{"formula": "wurtzite InN", "sg": "P63mc", "measured": "formation enthalpy -4.8 kcal/mol (298 K)", "xc": "DFT (r2SCAN)", "ΔHf [eV/atom]": -0.10}
{"formula": "Zr2Ti2C3N", "sg": "R-3m", "xc": "PET-OMAD-S (machine-learned potential)", "ΔHf [eV/atom]": -1.16}
{"formula": "K3NbO2S2", "sg": "No. 42", "xc": "hybrid DFT (HSE06)", "ΔHf [eV/atom]": -1.84}
{"formula": "AuCuIn4", "sg": "No. 123", "xc": "WC", "remark": "doubtful: it includes the strain energy of another functional's geometry", "ΔHf [eV/atom]": -0.07}
{"formula": "Zr5Te2S2", "sg": "C2/m", "xc": "PET-OMat-S (machine-learned potential)", "ΔHf [eV/atom]": -1.09}
{"formula": "AgAsO2", "sg": "No. 5", "xc": "DFT (r2SCAN)", "ΔHf [eV/atom]": -0.92}
{"formula": "Rh4CuAg4", "sg": "No. 44", "xc": "DFT (r2SCAN)", "ΔHf [eV/atom]": 0.26}
{"formula": "LaAu2GaSn", "sg": "No. 129", "xc": "MS1", "remark": "doubtful: it includes the strain energy of another functional's geometry", "ΔHf [eV/atom]": -0.82}
{"formula": "La7LuSi8O28", "sg": "No. 1", "xc": "DFT (PBEsol)", "ΔHf [eV/atom]": -3.22}
{"formula": "Ba2SrAg", "sg": "Pnma", "xc": "DFT (r2SCAN)", "ΔHf [eV/atom]": -0.13}
{"formula": "MgPt4Ni2Pd2", "sg": "No. 44", "xc": "DFT (PBEsol)", "ΔHf [eV/atom]": -0.20}
{"formula": "Ba4Mg5La", "sg": "P4/mmm", "xc": "SOGGA", "remark": "doubtful: it includes the strain energy of another functional's geometry", "ΔHf [eV/atom]": -0.04}